interstitial H in amorphous In-Ga-Zn oxide (In:Ga:Zn = 2:3:1), 174-atom sample no. 2
functional: DD-PBE0 + transition-state theory with r2SCAN prefactors
remark: a learned potential made the glass; the activation energy is too high, to judge by measurements
log₁₀(D₀ / cm² s⁻¹) for charge state +1, 100–400 °C: -1.7